{"compound": "LuSc3H4O4Se4", "space_group": "Cm", "method": "mBJ", "CBM effective mass [m_0]": 1.16}
{"compound": "LaOAt", "space_group": "P4/nmm", "method": "LAK", "hole conductivity effective mass (directional harmonic mean) [m_0]": 0.644}
{"compound": "Co1 Ti2 Zn1", "space_group": "P4/mmm, #123", "system": "(110) surface, film thickness 4.2 Å", "method": "r²SCAN+rVV10", "electron work function [eV]": 4.35}
{"compound": "Co1 Ni1 Pt2", "space_group": "I4/mmm, #139", "method": "PET-OMat-S (machine-learned potential)", "lowest zone-center optical phonon frequency (negative if imaginary) [cm-1]": 98.66}
{"compound": "Mg2RuH6", "space_group": "Fm-3m", "system": "neutral H vacancy, 72-atom cell", "method": "DFT (r2SCAN)", "net magnetic moment of the simulation cell (spin only) [Bohr magnetons]": 1, "maximum local spin moment [Bohr magnetons]": 0.276}
{"compound": "La2NiAg", "space_group": "P21/m", "system": "neutral La interstitial, 32-atom cell, from the pure elements", "method": "vdW-DF2", "remark": "doubtful: it includes the strain energy of another functional's geometry", "defect formation energy [eV]": 3.06}
{"compound": "Ba3 Ga4 Ru4", "space_group": "I-42m, #121", "system": "neutral O in an interstitial position, pure-element reservoirs, 33-atom supercell", "method": "r²SCAN+D3(BJ)-ATM", "remark": "doubtful: it includes the strain energy of another functional's geometry", "defect formation energy [eV]": -2.84}
{"compound": "Sr2Ir4InSb3", "space_group": "C222", "method": "DFT (PBEsol)", "average DOS within approximately ±0.4 eV of the Fermi level [states/eV per atom]": 0.552}
{"compound": "GeSb4STe6", "space_group": "P-3m1", "system": "Bi substituting for Sb (next to 6 Te), 1 in 12", "method": "BLYP", "remark": "doubtful: it includes the strain energy of another functional's geometry", "ΔE_sub [eV]": -0.27}
{"compound": "Ba2 Nb1 O6 Tb1", "space_group": "I4/m, #87", "system": "(100) surface, film thickness 8.9 Å", "method": "hybrid DFT (HSE06)", "remark": "doubtful: it includes the strain energy of another functional's geometry", "E_surf [J m-2]": 1.01}
{"compound": "F4 Ir1 O2 Rb2", "space_group": "C2/m, #12", "system": "Se incorporated on the O sublattice, 1-in-8 replacement", "method": "SevenNet-l3i5 (machine-learned potential)", "ΔE_sub [eV]": 2.09}
{"compound": "Ca6 Mg2 Sr1", "space_group": "P4/mmm, #123", "system": "La incorporated on the Ca sublattice (site 2 of 3), 1-in-24 replacement", "method": "DFT (r2SCAN)", "unit-cell parameter a [angstrom]": 5.288, "c-axis lattice parameter [angstrom]": 13.18, "⟨d_NN⟩ (dopant site, 12-fold coordination) [angstrom]": 3.887, "change in average atomic volume [%]": -0.246}